crystal & space group & functional & remark & mixing energy relative to FeTe$_{2}$ and FeS$_{2}$ in the Pnnm structure [meV atom⁻¹] \\
\hline
Fe$_{2}$TeS$_{3}$ & Pm & PBE & doubtful: it includes the strain energy of another functional's geometry & 88.41 \\